- Si: silicon with 1 F, 3 Si and 1 H added, in charge state +2, structure 6b9e10: PBEsol relative energy (starting structure = 0) 0.59 eV